First-principles data

[GGA-PBEsol] SiGe (P63/mmc): formation energy per atom = 0.28 eV atom⁻¹
[GGA-PBE] BaCaGa2Bi2 (P2/m) (remark: doubtful: it includes the strain energy of another functional's geometry): formation energy per atom = -0.51 eV atom⁻¹
[PET-OMat-S (machine-learned potential)] BaMnPbBi (Imm2) (remark: doubtful: it relaxed to a cell whose proportions differ from the given one's by over 8%): formation energy per atom = -0.19 eV atom⁻¹
[SevenNet-l3i5 (machine-learned potential)] Li2SrTa2Te7 (#139): formation energy per atom = -0.51 eV atom⁻¹
[GGA-PBEsol] Hf2Zr2NbO10 (#166): formation energy per atom = -3.26 eV atom⁻¹
[vdW-DF2] InBN2 (P-6m2): formation energy per atom = 0.98 eV atom⁻¹
[SevenNet-l3i5 (machine-learned potential)] Zr6CN5 (#12): formation energy per atom = -1.61 eV atom⁻¹
[LDA] PtSn2 (#157): formation energy per atom = -0.37 eV atom⁻¹
[GGA-PBE] ordered Sn0.125Si0.875C (#160): formation energy per atom = -0.06 eV atom⁻¹
[GGA-PBE] vacancy-ordered double perovskite rubidium hexabromostannate (#225): formation energy per atom = -1.36 eV atom⁻¹
[LDA] ordered Al0.5In0.5As (#164): formation energy per atom = 0.03 eV atom⁻¹
[GGA-PBEsol] AuInV4Se8 (F-43m): formation energy per atom = -0.54 eV atom⁻¹